tungsten trioxide (WO₃) [P2₁/c], sulfur substitutional on oxygen (SO), occupying 4e with 2 W neighbours at an average 1.97 Å
functional: r²SCAN with HSE06 band edges
remark: a lower state may be missing
zero-phonon energy for hole capture at a centre of charge 0: 1.93 eV
Franck–Condon relaxation energy on hole trapping by the 0 charge state: 0.95 eV
mean energy of the phonons coupled to hole capture by a centre of charge 0: 60 meV
lower bound on the electron–phonon coupling strength (Huang–Rhys S) for hole capture at defect charge 0: 15.8
classical hole capture barrier (q = 0): 0.25 eV
PL band width W(300 K) for hole capture by the 0 state: 0.62 eV

3C-silicon carbide [F-43m], platinum substitutional on silicon (PtSi)
functional: HSE06 hybrid DFT
zero-phonon energy for hole capture at a centre of charge 0: 1.22 eV
Franck–Condon relaxation energy on hole trapping by the 0 charge state: 0.29 eV
mean energy of the phonons coupled to hole capture by a centre of charge 0: 81 meV
lower bound on the electron–phonon coupling strength (Huang–Rhys S) for hole capture at defect charge 0: 3.6
classical hole capture barrier (q = 0): 0.73 eV
photoluminescence peak energy for radiative recombination of a valence-band hole with the defect in charge state 0: 0.93 eV

cubic indium oxide, fluorine in an interstitial position (Fᵢ)
functional: r²SCAN with HSE06 band edges + a polaron self-interaction correction
remark: a lower state may be missing
ZPL energy for electron capture by the 0 charge state: 1.49 eV
relaxation energy for electron capture in charge state 0: 1.32 eV
average vibrational quantum for electron capture by a centre of charge 0: 40 meV
lower-bound Huang-Rhys factor for capture of an electron by the defect with charge 0: 32.7
classical nonradiative multiphonon (NMP) barrier for electron capture in charge state 0: 0.01 eV

HfZrO4 [P21], W on Hf's site, an ordered alloy
functional: HSE06 hybrid DFT
zero-phonon energy for hole capture at a centre of charge +1: 3.07 eV
Franck–Condon relaxation energy on hole trapping by the +1 charge state: 0.94 eV
mean energy of the phonons coupled to hole capture by a centre of charge +1: 75 meV
lower bound on the electron–phonon coupling strength (Huang–Rhys S) for hole capture at defect charge +1: 12.5
classical hole capture barrier (q = +1): 1.21 eV
photoluminescence peak energy for radiative recombination of a valence-band hole with the defect in charge state +1: 2.13 eV

tetragonal BaTiO3 [P4mm], Ni on Ba's site
functional: HSE06 hybrid DFT
remark: the perfect host is probably unstable at 0 K; this method missed its lab check on levels
ZPL energy for electron capture by the +1 charge state: 2.08 eV
relaxation energy for electron capture in charge state +1: 1.51 eV
average vibrational quantum for electron capture by a centre of charge +1: 73 meV
lower-bound Huang-Rhys factor for capture of an electron by the defect with charge +1: 20.7
classical nonradiative multiphonon (NMP) barrier for electron capture in charge state +1: 0.05 eV

B-Ta2O5 [C2/c], H on O's site, on the 8f site with 2 Ta neighbours at a mean 1.92 Å
functional: r²SCAN with HSE06 band edges + a polaron self-interaction correction
remark: this method missed its lab check on levels
zero-phonon energy for hole capture at a centre of charge 0: 4.20 eV
Franck–Condon relaxation energy on hole trapping by the 0 charge state: 0.69 eV
mean energy of the phonons coupled to hole capture by a centre of charge 0: 82 meV
lower bound on the electron–phonon coupling strength (Huang–Rhys S) for hole capture at defect charge 0: 8.4
classical hole capture barrier (q = 0): 4.50 eV
PL band width W(300 K) for hole capture by the 0 state: 0.58 eV

carbon (C) [Fd-3m], tungsten in an interstitial position (Wᵢ)
functional: r²SCAN with HSE06 band edges
remark: a lower state may be missing; not converged with the cell's size
ZPL energy for electron capture by the +1 charge state: 4.25 eV
relaxation energy for electron capture in charge state +1: 0.43 eV
average vibrational quantum for electron capture by a centre of charge +1: 99 meV
lower-bound Huang-Rhys factor for capture of an electron by the defect with charge +1: 4.4
classical nonradiative multiphonon (NMP) barrier for electron capture in charge state +1: 8.42 eV
300 K emission peak width (FWHM) for capture of a CBM electron by the +1 charge state: 0.50 eV

wurtzite beryllium oxide [P6₃mc], molybdenum substitutional on beryllium (MoBe)
functional: HSE06 hybrid DFT
zero-phonon energy for hole capture at a centre of charge 0: 5.27 eV
Franck–Condon relaxation energy on hole trapping by the 0 charge state: 1.11 eV
mean energy of the phonons coupled to hole capture by a centre of charge 0: 105 meV
lower bound on the electron–phonon coupling strength (Huang–Rhys S) for hole capture at defect charge 0: 10.5
classical hole capture barrier (q = 0): 3.93 eV
photoluminescence peak energy for radiative recombination of a valence-band hole with the defect in charge state 0: 4.17 eV